Simulation summary

Formula	Symmetry	System	Theory	Energy relative to the unstrained cell [meV/atom]	Uniaxial stress, positive in tension [GPa]
FePt₄Ni₄	I4/mmm	under uniaxial strain of -0.8% in the [100] direction	MACE-MPA-0 (machine-learned potential)	0.628	-1.923